Simulation summary

amorphous form of InGaZnO₄, O atom (of those within 4 Å) whose 1s level changes most at an O vacancy (charge 0) by r2SCAN with a full core hole (remark: such values missed their lab check; a learned potential made the glass; some sites may ionize in a larger cell; some sites include a lasting rearrangement of the glass) => mean O K-edge leading-edge position at 0.25 Mb for the 6 sites with 2 In and 1 Ga in the first coordination shell (1 eV broadening, calibrated to the experimental ZnO peak position) 531.55 eV, O K-edge onset for O bonded to 2 In + 1 Ga + 1 Zn (σ = 0.25 Mb, 1 eV broadening, calibrated to expt. ZnO peak, avg. of 8 sites) 531.72 eV, mean O K-edge leading-edge position at 0.25 Mb for the 3 sites with 2 In and 2 Zn in the first coordination shell (1 eV broadening, calibrated to the experimental ZnO peak position) 531.54 eV, mean O K-edge leading-edge position at 0.25 Mb for the 3 sites with 3 In and 1 Ga in the first coordination shell (1 eV broadening, calibrated to the experimental ZnO peak position) 531.53 eV, mean O K-edge leading-edge position at 0.25 Mb for the 4 sites with 1 In and 2 Ga in the first coordination shell (1 eV broadening, calibrated to the experimental ZnO peak position) 531.66 eV, O K-edge onset for O bonded to 1 In + 1 Ga + 1 Zn (σ = 0.25 Mb, 1 eV broadening, calibrated to expt. ZnO peak, avg. of 7 sites) 531.62 eV